Calculated properties

According to PBE+D3(BJ), hexagonal ordered W0.5Mo0.5S2 (#187) (uniaxially strained by -2.4% along [11-20]) has a lowest optical-branch frequency at the BZ center (negative for an imaginary mode) of 33.32 1/cm, an ε_∞ (isotropic average) of 12.12 and a direction-averaged n(0) of 3.482.

At the GGA-PBEsol level, rhombohedral ordered Ta0.6Nb0.4C (#166) ((0001) in-plane biaxial strain of -1%) shows a mean atomic volume of 10.8 A^3/atom.